{"formula": "B7FMg3O13", "sg": "No. 161", "xc": "r²SCAN", "average on-site force constant of Mg [N/m]": 151, "average on-site force constant of B [N/m]": 566, "average on-site force constant of O [N/m]": 437, "average on-site force constant of F [N/m]": 78}
{"formula": "MgVO3", "sg": "Cmcm", "case": "at 300 K", "xc": "r2SCAN+U", "lattice thermal conductivity [W/m·K]": 12, "lattice contribution to thermal conductivity in the isotopically pure limit [W/m·K]": 13, "κph with boundary scattering for 100 nm grains [W/m·K]": 7.5, "lattice thermal diffusivity (D_lat) [mm²/s]": 5.8, "CV/V [MJ/(m³ K)]": 2.14, "heat-capacity-weighted anharmonic linewidth-to-frequency ratio in percent": 1.7}
{"formula": "ordered CdSe0.25S0.75", "sg": "No. 160", "xc": "HSE06+SOC", "intrinsic electrical conductivity divided by the relaxation time at 900 K [×10¹⁸ per Ω m s]": 0.00019}
{"formula": "olivine-type Ca2GeS4", "case": "holes", "xc": "HSE06+SOC", "thermoelectric power (TEP) at 600 K with doping of 1e+18 per cubic centimetre [μV/K]": 725, "thermoelectric power (TEP) at 600 K with doping of 1e+19 per cubic centimetre [μV/K]": 527, "thermoelectric power (TEP) at 600 K with doping of 1e+20 per cubic centimetre [μV/K]": 330, "thermoelectric power (TEP) at 600 K with doping of 1e+21 per cubic centimetre [μV/K]": 141}